| Crystal | Space group | Theory | Enthalpy of formation [eV/atom] |
|---|---|---|---|
| NiCuTe | F-43m, #216 | DFT (r2SCAN) | -0.1 |